r2SCAN meta-GGA predicts that CaLaFeO4 in I4mm has a largest local moment of 3.65 μ_B, a magnetic polarization J of 0.00 T and a FM stabilisation energy against the most favourable competing order of -264 meV per magnetic atom.

r2SCAN+U fit to orders predicts that Cs₃Co₂O₅ (cesium cobalt oxide) in Pm (transition: Curie) has a mean-field Curie temperature from energy mapping of 1037 K, a θ_CW (fit to energies of magnetic configurations) of -1102 K and a width of the magnon spectrum from mapping the energies of magnetic orders onto a spin model of 132 meV.

r2SCAN meta-GGA gives ZnAl₃ZrN₅ (zinc aluminum zirconium nitride) in P3m1 an E_form of -1.27 eV/atom.

r2SCAN+rVV10 gives RbFeSe₂ (rubidium iron selenide) in I4̄m2 an average volume per atom of 26.7 Å3/atom.

r2SCAN meta-GGA predicts that Pr₂Ti₂O₅S₂ in I4/mmm (remark: 4f moments left out) has a magnetization M of 0.00 μ_B/atom.

HSE06 hybrid DFT predicts that NaCaYF₆ (sodium calcium yttrium fluoride) in P3 has a calculated energy band gap of 9.82 eV.

HSEsol predicts that Cs₂AgCuCl₆ (cesium silver copper chloride) in I4/mmm has an average volume per atom of 26.8 Å3/atom.

r2SCAN meta-GGA gives Ti₅CrSb₂ (titanium chromium antimonide) in P4̄m2 a largest local moment of 2.94 μ_B, a magnetic polarization J of 0.00 T, an absolute value of the spin polarization at E_F of 0.0 % and a FM stabilisation energy against the most favourable competing order of -64 meV per magnetic atom.